{"formula": "ScSeF", "sg": "C2/m, #12", "case": "+2.25% isotropic strain within the (001) plane", "xc": "MACE-MPA-0+D3(BJ) (machine-learned potential)", "volume [Å³ per atom]": 18.3}
{"formula": "Cu2GeTe3", "sg": "Imm2", "xc": "GGA-PBEsol", "volume [Å³ per atom]": 26.2}